Computed values

We ran HSE06 on a Si atom (bonded to 4 C at 1.88 to 1.89 Å; 6.4 Å into the 4H-SiC from the interface at the C face (000-1) of 4H-SiC) in a stack of SiO2 on the polar faces of 4H-SiC (model 3) (remark: one small model of the interface) and found that its intrinsic-atomic-orbital (IAO) charge of Si (ground state) is 1.07 e. We ran HSE06 on a Si atom (bonded to 1 F at 1.61 Å and 3 Si at 2.33 to 2.35 Å; bonded to the added F; 1.0 Å into the Si from the interface) at a Si dangling bond (backed by three Si, a model of the Pb1 centre) with added F (charge 0; 0.2 Å into the Si from the interface) in a stack of SiO2 on Si(001) (model 3) (remark: one small model of the interface) and found that its intrinsic-atomic-orbital (IAO) charge of Si (ground state) is 0.53 e. We ran HSE06 on a Si atom (bonded to 3 Si at 2.33 to 2.36 Å; 0.0 Å from the defect's centre; 0.4 Å into the Si from the Si/SiO2 interface at the channel's upper face) at a Si dangling bond (backed by three Si, a centre of the Pb family) (charge -1; 0.4 Å into the Si from the Si/SiO2 interface at the channel's upper face) in a stack of HfO2/SiO2 on Si(110) (remark: one small model of the interface) and found that its intrinsic-atomic-orbital (IAO) charge of Si (ground state) is -0.34 e.